At the PET-MAD level, the (21-30) face of WZ indium monophosphide shows a machine learning force field (MLFF) energy of nondissociative CH₄ adsorption at MLFF-relaxed geometries of -0.16 eV. According to r²SCAN, the (0001) surface of Li3Ta8Ir8Al3Sn5 [R3m] (remark: may be polar) has a surface formation energy of 2.04 J/m^2. At the r²SCAN level, the (110) face of orthorhombic Ga₈Pd₃Tb₃ [Imm2, #44] shows a surface formation energy of 1.24 J/m^2. At the r²SCAN level, the (114) face of tetragonal tungstia [I-42d, #122] shows a surface formation energy of 0.70 J/m^2. At the PBEsol against the same mixture level, skutterudite-type nickel triphosphide (compare: mixture) shows a PBEsol energy relative to the mixture of competing phases of -41 meV per atom. According to r²SCAN, the (20-1) face of monoclinic CdIr₅NiMgB₂ [P2/m, #10] (NM calculation) has a surface formation energy of 2.03 J/m^2. According to r2SCAN+rVV10, tetragonal Hg₂Nd₂Ba₂H [I-4, #82] has a formation energy of -0.48 eV/atom. According to r2SCAN+rVV10, Ca3LaGdTh3Br24 [Pm] has a mass density of 5.34 g cm⁻³, a decomposition energy ΔEd (compound minus competing phases) of 32 meV per atom and a cohesive energy of 4.25 eV/atom.